Computed values

1. Ba2AgZn3Sb4 [C222]: PBEsol+D3(BJ) density of electronic states g(E) within roughly 0.4 eV on either side of the Fermi level 0.251 states/eV per atom
2. Sr2IrPdO6 [P-1]: r2SCAN+D3(BJ) density of electronic states g(E) within roughly 0.4 eV on either side of the Fermi level 0.178 states/eV per atom, spin polarization near EF -18.28 %, maximum atom-resolved spin moment 1.213 μB